Computed values

At the time-dependent r²SCAN level, LiAgGa2S4 [I-4, no. 82] shows a main EELS peak energy (TDDFT) of 17.8 eV.

At the time-dependent r²SCAN level, NbOsSi [Pnma] shows a main EELS peak energy (TDDFT) of 23.3 eV.

According to time-dependent LDA, CsPS4 [C2/m, no. 12] has a main EELS peak energy (TDDFT) of 20.5 eV.

According to time-dependent r²SCAN, TcIr3PtBe3 [P4mm, no. 99] has a main EELS peak energy (TDDFT) of 28.2 eV.

According to time-dependent LDA, CdHSCl [Pmn21, no. 31] has a main EELS peak energy (TDDFT) of 18.8 eV.

At the time-dependent LDA level, Si2B3P3 [R3m, no. 160] shows a main EELS peak energy (TDDFT) of 20.6 eV.

At the time-dependent LDA level, WBeB [P-6m2] shows a main EELS peak energy (TDDFT) of 25.1 eV.

According to time-dependent LDA, Ra2NiCl6 [Fm-3m, no. 225] has a main EELS peak energy (TDDFT) of 23.4 eV.

At the time-dependent LDA level, LiFeP [P4/nmm, no. 129] shows a main EELS peak energy (TDDFT) of 19.2 eV.

According to time-dependent LDA, NbIrB [Pnma, no. 62] has a main EELS peak energy (TDDFT) of 25.4 eV.

At the time-dependent r²SCAN level, RuOsIrBe [P4mm] shows a main EELS peak energy (TDDFT) of 30.2 eV.

According to time-dependent LDA, Li2S [P42/mnm, no. 136] has a main EELS peak energy (TDDFT) of 15.1 eV.

At the time-dependent r²SCAN level, MgIr3B [Pm-3m] shows a main EELS peak energy (TDDFT) of 26.0 eV.

According to time-dependent r²SCAN, Ru2BeO [P3m1, no. 156] has a main EELS peak energy (TDDFT) of 30.1 eV.

At the time-dependent LDA level, Os2AlSi [P4/mmm, no. 123] shows a main EELS peak energy (TDDFT) of 25.0 eV.

According to time-dependent r²SCAN, SrAl4S7 [P63, no. 173] has a main EELS peak energy (TDDFT) of 17.8 eV.

At the time-dependent LDA level, hexagonal LaBr3 [P63/m] shows a main EELS peak energy (TDDFT) of 25.0 eV.

According to time-dependent LDA, Ba2MgCl6 [Fm-3m, no. 225] has a main EELS peak energy (TDDFT) of 23.6 eV.

According to time-dependent r²SCAN, NaCl3 [Pnma] has a main EELS peak energy (TDDFT) of 21.4 eV.

At the time-dependent LDA level, MgRh6P4 [P-6m2, no. 187] shows a main EELS peak energy (TDDFT) of 23.7 eV.

At the time-dependent r²SCAN level, IrBeSi [Pnma, no. 62] shows a main EELS peak energy (TDDFT) of 23.0 eV.

According to time-dependent LDA, SbCl3 [P63/m, no. 176] has a main EELS peak energy (TDDFT) of 18.7 eV.

At the time-dependent r²SCAN level, Tc2Ir7C [P3m1, no. 156] shows a main EELS peak energy (TDDFT) of 33.2 eV.

At the time-dependent LDA level, Rb2CrCl6 [I4/mmm] shows a main EELS peak energy (TDDFT) of 23.2 eV.